Computed values

| crystal | symmetry | case | theory | atomic volume [Å3/atom] |
|---|---|---|---|---|
| AlGa<sub>4</sub>InN<sub>6</sub> | P3m1, #156 | - | GFN1-xTB (tight binding) | 14 |
| W2MoC3 | P-6m2 | +1% uniaxial strain along [11-20] | PBE | 11 |
| O<sub>4</sub>TiZr | I-4m2, #119 | uniaxially strained by +1.5% along [001] | PBE | 13 |
| CSnTi<sub>2</sub> MAX phase | P6<sub>3</sub>/mmc, #194 | (0001) in-plane biaxial strain of +1.6% | LDA | 14 |
| cubic F<sub>6</sub>K<sub>3</sub>Sc | - | - | PBEsol | 18 |
| Ba<sub>2</sub>O<sub>9</sub>Pb<sub>3</sub>Sr | Pm, #6 | - | MACE-MPA-0 (machine-learned potential) | 16 |
| Cr<sub>2</sub>MnO<sub>8</sub>Zn<sub>2</sub> | P2<sub>1</sub>/c, #14 | - | PBE+U | 14 |
| In3B4As3Sb4 | R3m | - | PBE | 23 |
| Al<sub>2</sub>As<sub>3</sub>Cr<sub>6</sub>GaMg | P-6m2, #187 | - | PBE | 14 |
| Hf<sub>2</sub>O<sub>8</sub>SiZr | Pmm2, #25 | - | PBEsol | 11 |
| KSe<sub>2</sub>Ti | R3m, #160 | - | PBEsol | 23 |
| S<sub>2</sub>Zr | Pca2<sub>1</sub>, #29 | uniaxially strained by -0.75% along [100] | r2SCAN | 20 |